DFT results

* tungstia (space group P4/mmm, no. 123), neutral oxygen vacancy (site 2 of 2), under -1% of biaxial strain in the (001) plane, 32-atom cell, W-rich: PBEsol (remark: doubtful) formation enthalpy -0.10 eV
* W5Ge3 (space group P6_3/mcm, no. 193), neutral tungsten-on-germanium antisite defect, 32-atom cell, Ge-rich: PBE (remark: doubtful: it includes the strain energy of another functional's geometry) formation enthalpy -0.38 eV
* VTa2NbC4 (space group Pmm2, no. 25), neutral vanadium vacancy, 32-atom cell, from the pure elements: PBEsol formation enthalpy 4.37 eV
* HfZrSi2O8 (space group I-4m2, no. 119), neutral silicon vacancy (site 2 of 2), 36-atom cell, from the pure elements: MACE-MPA-0 (machine-learned potential) formation enthalpy 14.38 eV
* Ga2AlSb3 (space group P3m1, no. 156), neutral gallium vacancy (site 1 of 2), 24-atom cell, from the pure elements: PET-MAD-S 1.6 (machine-learned potential) formation enthalpy 2.51 eV
* K2GeAs2 (space group Ibam), neutral As vacancy, 30-atom cell, from the pure elements: r2SCAN formation enthalpy 1.74 eV
* Mg4SeTe3 (space group Cm, no. 8), neutral selenium vacancy, 32-atom cell, from the pure elements: PET-OMat-S (machine-learned potential) formation enthalpy 4.08 eV
* H2MnO2 (space group C2/m, no. 12), neutral oxygen vacancy, 30-atom cell, from the pure elements: LDA (remark: doubtful: it includes the strain energy of another functional's geometry) formation enthalpy 4.13 eV